{"formula": "(-111)-oriented monoclinic HfO2 after surface hydroxylation (2.3 × 10¹⁴ terminal and 2.3 × 10¹⁴ bridging OH groups/cm²)", "case": "surface Hf atom (bonded to 6 O, and to P of the adsorbate; 1.8 Å below the adsorbate-free surface's top heavy atom) beside intact adsorbed PH3, coverage 0.76 per nm²", "xc": "PBEsol ΔSCF on r2SCAN+rVV10 geometries", "remark": "its lab check passed, but had no case like this; less sure for a transition metal in a compound", "binding energy offset of the hafnium 4f7/2 photoemission peak from the substrate's own peak [eV]": 0.09}